Calculated properties

When GeMg<sub>4</sub>O<sub>8</sub>Si in F-43m is calculated with SCAN, the hole effective mass (harmonic mean over directions) is 2.109 m₀. When Al<sub>3</sub>B<sub>5</sub>N<sub>8</sub> in Pmm2 (at a pressure of 1.5 GPa) is calculated with r2SCAN (remark: doubtful), the hole effective mass (harmonic mean over directions) is 1.101 m₀. We ran PBE on CdSeTeZn in P3m1 (+0.75% equibiaxial strain in (11-20)) and found that its hole effective mass (harmonic mean over directions) is 0.176 m₀, its elastic strain energy is 0.714 meV/atom and its average in-plane normal stress (+ tensile, − compressive) is 0.582 GPa. When rutile (O<sub>2</sub>Ti) is calculated with r2SCAN, the hole effective mass (harmonic mean over directions) is 2.559 m₀. As measured, O2Ti (anatase, I41/amd) has a hole mass of 0.8 m_e.